{"formula": "Ga2SeS", "sg": "P-6m2", "case": "-2.4% uniaxial strain along [11-20]", "xc": "PBE+D3(BJ)", "ΔE vs. the undeformed cell [meV per atom]": 4.232, "applied uniaxial stress (σ > 0 for tension) [GPa]": -2.371}
{"formula": "lithium metagermanate", "sg": "No. 36", "case": "(001) biaxial strain, ε = -1.6%", "xc": "PBEsol", "ΔE vs. the undeformed cell [meV per atom]": 2.466, "⟨σ∥⟩ (tension positive) [GPa]": -2.304}
{"formula": "In₂NSb", "sg": "No. 8", "case": "under uniaxial strain of -3.6% in the [100] direction", "xc": "PBE", "ΔE vs. the undeformed cell [meV per atom]": 8.235, "applied uniaxial stress (σ > 0 for tension) [GPa]": -2.861}
{"formula": "NiClI", "case": "2D slab, +1.2% in-plane biaxial strain", "xc": "MACE-MPA-0 (machine-learned potential)", "ΔE vs. the undeformed cell [meV per atom]": 1.754, "avg. in-plane σ2D (tension > 0) [N/m]": 0.556}
{"formula": "Ti₄NbN₅", "sg": "No. 12", "case": "(100) biaxial strain, ε = +2.25%", "xc": "GFN1-xTB (tight binding)", "ΔE vs. the undeformed cell [meV per atom]": 11.16, "⟨σ∥⟩ (tension positive) [GPa]": 8.706}
{"formula": "O3-sodium cobalt oxide", "case": "under uniaxial strain of +3% in the [11̄00] direction", "xc": "PBEsol", "ΔE vs. the undeformed cell [meV per atom]": 6.925, "applied uniaxial stress (σ > 0 for tension) [GPa]": 8.186}
{"formula": "ordered Sn₀.₅Si₀.₅O₂", "sg": "No. 65", "case": "(001) biaxial strain, ε∥ = +1.5%, ε⊥ = 0", "xc": "rigid-ion Morse (force field)", "ΔE vs. the undeformed cell [meV per atom]": 8.286, "⟨σ∥⟩ (tension positive) [GPa]": 8.462}
{"formula": "GeSb₂SeTe₃", "case": "2D slab, uniaxial strain εxx = +0.5%, x ∥ shortest lattice vector", "xc": "PBEsol", "ΔE vs. the undeformed cell [meV per atom]": 0.085, "in-plane uniaxial stress (+ tensile, − compressive) [N/m]": 0.433}
{"formula": "ordered In₀.₇₅Ga₀.₂₅Te", "sg": "No. 97", "case": "[001] axis strained by -2.4%, remaining dimensions unchanged", "xc": "MACE-MPA-0 (machine-learned potential)", "ΔE vs. the undeformed cell [meV per atom]": 3.520, "applied uniaxial stress (σ > 0 for tension) [GPa]": -1.478}
{"formula": "Pd2GeSi", "sg": "Pmn21", "case": "+0.75% uniaxial strain along [001]", "xc": "SevenNet-0 (machine-learned potential)", "ΔE vs. the undeformed cell [meV per atom]": 0.175, "applied uniaxial stress (σ > 0 for tension) [GPa]": 0.482}
{"formula": "ordered Mg₀.₅Zn₀.₅Se", "sg": "No. 160", "case": "under uniaxial strain of -1.5% in the [0001] direction", "xc": "PBEsol", "ΔE vs. the undeformed cell [meV per atom]": 1.341, "applied uniaxial stress (σ > 0 for tension) [GPa]": -1.141}
{"formula": "cubic strontium titanate", "sg": "No. 221", "case": "(110) biaxial strain, ε = +2.4%", "xc": "PBEsol", "ΔE vs. the undeformed cell [meV per atom]": 14.63, "⟨σ∥⟩ (tension positive) [GPa]": 8.218}
{"formula": "HfTi₂N₃", "sg": "No. 164", "case": "[0001] axis strained by -1.5%, remaining dimensions unchanged", "xc": "PET-OMat-S (machine-learned potential)", "ΔE vs. the undeformed cell [meV per atom]": 3.104, "applied uniaxial stress (σ > 0 for tension) [GPa]": -6.519}
{"formula": "InAg₃O₂", "sg": "No. 64", "case": "(100) biaxial strain, ε = -0.5%", "xc": "PET-OMat-S (machine-learned potential)", "remark": "doubtful: it relaxed to a cell whose proportions differ from the given one's by over 8%", "ΔE vs. the undeformed cell [meV per atom]": 0.145, "⟨σ∥⟩ (tension positive) [GPa]": -0.161}
{"formula": "TiGeSi", "sg": "No. 43", "case": "under uniaxial strain of +0.5% in the [010] direction", "xc": "MACE-MPA-0 (machine-learned potential)", "ΔE vs. the undeformed cell [meV per atom]": 0.339, "applied uniaxial stress (σ > 0 for tension) [GPa]": 1.432}
{"formula": "In6GaAlN8", "sg": "Pm", "case": "-1.5% biaxial strain in the (001) plane, other dimensions held", "xc": "GFN1-xTB (tight binding)", "ΔE vs. the undeformed cell [meV per atom]": 4.420, "⟨σ∥⟩ (tension positive) [GPa]": -2.920}